| Compound | Space group | Case | Method | Remark | Result |
|---|---|---|---|---|---|
| amorphous In-Ga-Zn oxide (In:Ga:Zn = 1:4:1) | - | O atom (bonded to 3 Ga at 1.84 to 1.89 Å), defect-free, quenched sample 3 | DFT-r2SCAN | such values missed their lab check; a learned potential made the glass | quadrupole coupling C_Q of ¹⁷O 5.79 MHz; field-gradient asymmetry η 0.04 |
| vapour-phase ligand metathesis SiH(N(CH3)2)3 + GeH4 → SiH2(N(CH3)2)2 + GeH3N(CH3)2 | - | - | r2SCAN-D4//ωB97X-D3(BJ) | not checked against measurements | activation enthalpy at 298 K (from separated reactants, singlet path) 127.8 kJ/mol |
| amorphous In2O3 | - | In atom (bonded to 6 O; 2.68 Å from the defect) at interstitial H (charge -1; as a hydroxyl; nearest metals In at 2.5 Å, In at 2.7 Å, In at 2.8 Å, In at 2.9 Å and In at 2.9 Å) | DFT-r2SCAN | not checked against measurements; a learned potential made the glass; it may ionize in a larger cell; metals trap two of the electrons, and in HSE06 such forms are almost never as stable as charge +1; includes a lasting rearrangement of the glass; without the cell's charged background, about 0.2 eV higher per unit of positive charge; with the core hole its sign may differ | initial-state In 1s binding-energy shift (relative to its element's mean in the defect-free film) -0.15 eV; initial-state In 1s binding-energy shift (relative to the same atom without the defect) -0.17 eV |
| cubic Rh | #225 | brittle cleavage along a (111) sheet of In solutes occupying Rh lattice sites, In areal density 4.0 nm⁻², i.e. 1 per 4 in-plane primitive cells, uncharged cell, interlayer spacing 2.19 Å at the cut | PBEsol on rescaled r2SCAN geometries | not checked against measurements; may be of another magnetic state | change in the rigid work of separation per In atom (from the pure crystal's) -0.90 eV; peak traction (in rigid separation, estimated at r2SCAN's peak opening) 33.2 GPa; relative change in the peak traction (from the pure crystal's, estimated at r2SCAN's peak opening) -12.4 % |
| indium zinc oxide (amorphous, 1 In per 3 Zn) | - | In atom (bonded to 5 O and 1 H; to 5 O without the defect; 1.95 Å from the defect) at interstitial H (charge -1; as H on metal; nearest metals Zn at 1.6 Å, In at 1.9 Å, Zn at 2.4 Å, Zn at 3.1 Å and Zn at 3.4 Å) | DFT-r2SCAN | such values missed their lab check, which had only other elements; a learned potential made the glass; usually not the lowest form at this charge | quadrupole coupling C_Q of ¹¹⁵In -119 MHz; field-gradient asymmetry η 0.88 |
| aminated monoclinic HfO2(001) (bridging NH2: 3.8 nm⁻², bridging OH: 3.8 nm⁻²) | - | Hf atom (in C8H25HfN4; bonded to 4 N, and to O and N of the surface) of reacted Hf(NMe2)4 (turned into C8H25HfN4 (with H from the slab, on N and O)), surface coverage 0.95 nm⁻² | PBEsol ΔSCF on r2SCAN+rVV10 geometries | its lab check passed, but had no case like this; the surface is metastable, as it has a lower form; its calibration, in a metal, may not carry over; other products may be lower; less sure for a transition metal in a compound | core-level Hf 4f7/2 binding energy (from the vacuum level of the adsorbate-free surface, calibrated to one measured line) 19.65 eV |
| tetragonal BaTiO3 | #99 | Gd(Ba) center | DD-RSH-CAM | the perfect host is probably unstable at 0 K; this method missed its lab check; 4f levels left out | transition level above valence band (+1/0) 3.67 eV; transition level below conduction band (+1/0) 0.65 eV |
| bare Al(111) surface | - | band of the Al-Cl stretch of Cl bonded to Al and Mo (mixed with the motion of the slab's own bonds; the lower in wavenumber of 2 such; 2 modes per cell) at the reacting site after the step MoCl4* → MoCl3* + Cl* (earlier: MoCl5 dissociates at its bond to Cl), 1.1 nm² supercell | rev-vdW-DF2 | not checked against measurements; the product may have lower forms | infrared intensity (per cell, field normal to the surface) 3.2 km/mol |